DFT results

Calculations on brittle cleavage along a (01-12) sheet of Sc solutes occupying Al lattice sites in Al2 O3 (R-3c) (corundum-type structure, 2.05 Sc per nm² or 1 per 2 primitive cells of the plane, neutral cell, cut between atomic planes 1.35 Å apart, with O outermost on both sides) with PBEsol on rescaled r²SCAN geometries (remark: not checked against measurements; may depend on the slab's thickness) yield a change in the relaxed work of separation per Sc atom (its segregation energy from the crystal to the new surface, negative if it embrittles) of -0.91 eV, a relative change in the relaxed work of separation (from the pure crystal's) of -8.1 % and a relaxed work of separation (both faces together) of 3.38 J/m².